According to CAM-B3LYP, Ba2LiAuO4 [P4/mmm] has a theoretical smallest direct gap of 5.700 eV, a shear modulus (Hill average) of 24.63 GPa, a Young's modulus (Hill average) of 67.45 GPa, a Poisson's ratio (Hill average) of 0.369, a longitudinal speed of sound in a polycrystal of 4.127 km/s and a transverse speed of sound in a polycrystal of 1.878 km/s.
According to r2SCAN, K2SrZn2S4 [C2/m] has a hole mass (harmonic mean over directions) of 0.967 m_e.
According to HSE06, MnRh2Ga [Fm-3m] (uniaxial strain ∥ [001]: -1.5%) has a lowest optical phonon at the zone centre (negative if imaginary) of 190.4 cm⁻¹.
At the PBEsol level, Ba2LiAuAs2 [P-6m2] (-2% biaxial strain in the (10-10) plane) shows a lowest optical phonon at the zone centre (negative if imaginary) of 58.86 cm⁻¹.
At the LDA level, B2 CoGa (uniaxial strain ∥ [001]: +1%) (remark: without LO-TO splitting) shows a highest zone-center phonon frequency of 251 cm-1.
According to PET-MAD-S 1.6 (machine-learned potential), Ti3Ge [Pm-3m] has a bulk modulus of 99 GPa.
According to PBEsol, SnGe2C [R3m] has a formation energy of 0.47 eV/atom.
According to HSE06, Li2MgH4 [I4/mmm] (remark: doubtful: it includes the strain energy of another functional's geometry) has a formation energy of -0.21 eV/atom.
According to PET-OMat-S (machine-learned potential), Zn3SSe2 [I-4m2] has a volume of 22.4 Å³/atom.
At the r2SCAN level, InAl4P3As2 [Imm2] (ε_biax = -2.4% in the (001) plane) shows a lowest optical phonon at the zone centre (negative if imaginary) of 65.15 cm⁻¹.
At the PBEsol level, B3PAsSb [P3m1] (remark: without LO-TO splitting) shows a highest zone-center phonon frequency of 755 cm-1.
At the r2SCAN level, Ti2AuC [R3m] shows a density of 9.121 g/cm³, a mean distance to the nearest neighbour of 2.298 Å, a lattice constant a of 3.060 Å, a lattice constant c of 20.53 Å and a mean distance from the Ti site to its 3 nearest neighbours of 2.110 Å.
At the PBEsol level, Ca4BiTe2I [I4/mmm] (remark: doubtful) shows a mean electronic relative permittivity of 7.991 and a long-wavelength refractive index (mean over directions) of 2.827.
At the r²SCAN+rVV10 level, L21 TaNi2Al (ε_biax = +1% in the (001) plane) shows a density of states within about 0.2 eV of the Fermi level of 0.547 states/eV per atom, a mean Fermi velocity of 3.790 10⁵ m/s, an energy relative to the unstrained cell of 1.356 meV/atom and a mean in-plane stress, positive in tension of 1.792 GPa.
At the PBEsol level, SrScAlTeSe3 [Aem2] (remark: doubtful) shows a mean electron effective mass of 0.76 m_e.
According to r2SCAN, YZn2Ga2 [Fmmm] has a density of states within about 0.4 eV of the Fermi level of 0.238 states/eV per atom.
At the LDA level, NaCd2AlSe3S [Cm] shows a volume of 25.4 Å³/atom.
According to EAM (force field), TaMo6 [R-3m] (+2% biaxial strain in the (0001) plane, other dimensions held) has an energy relative to the unstrained cell of 22.20 meV/atom and a mean in-plane stress, positive in tension of 10.68 GPa.
At the HSE06 level, WV2C2 [R-3m] shows a theoretical band gap of 0.00 eV.
According to HSE12, BaCuAgVS4 [C2] has a volume of 23.3 Å³/atom.
According to rVV10, HgCN2 [P21/c] (ε_biax = +3% in the (010) plane) has a lowest optical phonon at the zone centre (negative if imaginary) of 29.70 cm⁻¹.
According to HSE06, Sn7Ge [Cm] (6 GPa) has a density of states within about 0.2 eV of the Fermi level of 0.021 states/eV per atom.
According to mBEEF, Co4HfZrSi4 [Cmmm] has a volume of 12.9 Å³/atom.
At the r2SCAN level, CdGaAlSSe3 [P1] shows a volume of 25.3 Å³/atom.